Calculated properties

Task: estimate the HISS result for Cu on Ga's site in zinc-blende GaAs in F-43m (net spin 2 μB at charge 0 and 1 μB at charge -1) (remark: such barriers missed their lab check, and real ones can be far lower).
Answer: Marcus barrier for hole capture in charge state -1 0.05 eV

Task: estimate the optB88-vdW on rev-vdW-DF2 geometries result for an ordered monolayer of the thiol C6H5F9S (R-SH → RS* + ½ H2, R = 1H,1H,2H,2H-perfluorohexyl) on bare (110)-oriented tantalum surface (packing density 2.61 molecules/nm², 1 per supercell) (remark: not checked against measurements).
Answer: reaction energy per molecule relative to the uncoated surface and gas-phase molecules (negative = favorable) -3.47 eV

Task: estimate the HSE06 result for a Va_O-N_O pair in rocksalt magnesium monoxide (minimum-energy geometry along the jump path) (remark: a rival form or path lies close; not checked against measurements).
Answer: relaxation volume (charge state -1, electron reservoir at the VBM) 7.0 Å³ and relaxation volume (charge state -1, electron reservoir at the CBM) -3.3 Å³

Q: What does RPBE on rescaled r²SCAN geometries give for a free-standing 0.46 nm thick (010) film of RhSi in Pnma (3 atomic layers, 300 K, current along [100]) (remark: not checked against measurements; functionals differ widely on its moments)?
A: The width-normalized ballistic conductance is 2.90 G₀/nm, the Sharvin conductance per unit cross section GSh/A is 0.480 ×10¹⁵ S/m², the Sharvin conductance per unit area relative to the bulk value is 4.15, the (σ/τ)/(σ/τ)_bulk at equal constant τ is 6.25 and the majority-spin ballistic conductance fraction G_maj/(G_maj + G_min) is 47 %.

Q: What does PBEsol ΔSCF on r²SCAN+rVV10 geometries give for a C atom (in C2H5O; bonded to 3 H and C) of the adsorbed product of the step OH* + EtOH → OEt* + H2O on (010)-oriented β-Ga2O3 with a hydroxylated surface (terminal OH: 5.8 × 10¹⁴ cm⁻², bridging OH: 5.8 × 10¹⁴ cm⁻²) (surface coverage 0.73 nm⁻²) (remark: not checked against measurements; the product may have lower forms)?
A: The C 1s XPS binding-energy shift relative to C bonded to 3 H and C in ethanol vapor is -1.17 eV.

Task: estimate the r²SCAN+rVV10 result for the reaction Al* + pyridine(g) → Al(py)* (py = pyridine) at a top Al atom (originally bonded to 6 F) on α-AlF3(01-12) at its sixfold site (1.92 nm² cell) (remark: not checked against measurements; a state may be metastable).
Answer: reaction energy of the ligand's uptake -1.95 eV

Q: What does transition-state theory on ωB97M-V//r²SCAN+rVV10 give for the reaction OH* + H2O2 → OOH* + H2O (surface group's replacement) on hydroxylated bixbyite In2O3(111) with 3.4 bridging OH/nm² (periodic surface cell, 1.78 nm²) (remark: not checked against measurements; a higher saddle may lie on the way; the barrier may be largely the molecule's release from another site; the products lie above the transition state; the saddle may be that of another motion)?
A: The log10 k (s⁻¹) for barrier crossing from the adsorbed state, 100 °C is 7.9, the log10 k (s⁻¹) for barrier crossing from the adsorbed state, 200 °C is 9.1, the log10 k (s⁻¹) for barrier crossing from the adsorbed state, 300 °C is 9.8 and the log10 k (s⁻¹) for barrier crossing from the adsorbed state, 400 °C is 10.4.

Q: What does r²SCAN give for the 16 O atoms (those within 4 Å of the defect) at an O vacancy with one H 2.5 Å away (charge -1; as H on metal; the missing O was bonded to 2 In and 1 Ga; the metals nearest to the vacant site are In at 1.4 Å, Ga at 1.6 Å, In at 2.2 Å, In at 3.2 Å and In at 3.5 Å) in amorphous In-Ga-Zn-O (In:Ga:Zn = 10:1:1) (remark: not checked against measurements; a learned potential made the glass; metals trap two of the electrons, and in HSE06 such forms are almost never as stable as charge +1; without the cell's charged background, about 0.2 eV higher per unit of positive charge)?
A: The mean O 1s binding energy shift in the initial-state approximation, relative to the same atoms without the defect is 0.08 eV.